formula; case; theory; remark; shift of the electron barrier (positive if the effective work function rises) [eV]
oxygen vacancy in Mo(110)/a-Al2O3/Mo(110) stack; distance to the outermost electrode plane 3.3 Å, interface 2, in am-Al2O3, coordination 3 Al, sheet density 8.9×10¹³ cm⁻²; HSE06; "one site in one model; includes a wider rearrangement of the stack; another form of the defect shifts it differently; only its sign was checked against measurements"; -0.62
substitutional Ti_Hf in the Ti3AlC(001)-electrode/a-HfO2/Ti3AlC(001)-electrode stack; interface 1, 2.2 Å from the electrode's outermost plane, site bonded to 1 Al and 5 O, 7.2×10¹³ /cm²; HSE06; "one site in one model; includes a wider rearrangement of the stack; includes a false magnetism of the electrode; only its sign was checked against measurements"; 0.21
interstitial H in a stack of orthorhombic Hf0.5Zr0.5O2 between TiN(111) electrodes with 5.6 more O per nm²; 2.2 Å from the outermost electrode layer at interface 2, areal density 6.3×10¹³ cm⁻²; LAK; "one site in one model; the oxide holds a little charge at the Fermi level; only its sign was checked against measurements"; 0.10
V_O in an W(110)/m-HfO2(010)/W(110) stack; 3-fold Hf-coordinated site in m-HfO2, 4.2 Å from the electrode's outermost plane at interface 1, 9.4×10¹³ cm⁻²; r2SCAN; "one site in one model; only its sign was checked against measurements"; -0.06
O in place of N in a stack of (010) monoclinic HfO2 between (001) TiN electrodes; electrode side of interface 2, 4.2 Å from the interface, 6 Ti neighbours, 9.4×10¹³ /cm²; LAK; "one site in one model; only its sign was checked against measurements"; 0.01
O_i in a supercell of m-ZrO2(010) between TiN(001) electrode slabs with an added 5.5 O per nm²; 1.8 Å from the outermost electrode layer at interface 2, areal density 9.2×10¹³ cm⁻²; r2SCAN; "one site in one model; the defect moves or rebonds away from this site; includes a wider rearrangement of the stack; only its sign was checked against measurements"; 0.06
interstitial O in a stack of orthorhombic Hf0.5Zr0.5O2 between W(001) electrodes; 1.6 Å from the electrode's outer plane at interface 2, 7.5×10¹³ per cm²; r2SCAN; "one site in one model; only its sign was checked against measurements"; 0.00
W vacancy in a stack of amorphous Al2O3 between W(110) electrodes with 6.2 more O per nm²; outermost electrode layer at interface 1, site coordinated by 2 O + 6 W, 8.8×10¹³ cm⁻²; LAK; "one site in one model; includes a wider rearrangement of the stack; only its sign was checked against measurements"; 0.37
a Ta vacancy in a stack of amorphous HfO2 between TaN(001) electrodes; in the electrode's outer plane at interface 1, at a site bonded to 5 N + 1 O, 8.0×10¹³ per cm²; LAK; "one site in one model; the oxide holds a little charge at the Fermi level; only its sign was checked against measurements"; 0.11
H_i in a supercell of a-SiO2 between TaN(001) electrode slabs with an added 4.0 O per nm²; 1.6 Å from the outermost electrode layer at interface 1, areal density 8.0×10¹³ cm⁻²; r2SCAN; "one site in one model; only its sign was checked against measurements"; 0.23
Ru on Hf's site in a stack of amorphous HfO2 between Ru(0001) electrodes; interface 1, 2.1 Å from the electrode's outermost plane, site bonded to 5 O and 3 Ru, 10.5×10¹³ /cm²; r2SCAN; "one site in one model; includes another atom's leaving its site; another form of the defect shifts it differently; includes a wider rearrangement of the stack; only its sign was checked against measurements"; 0.27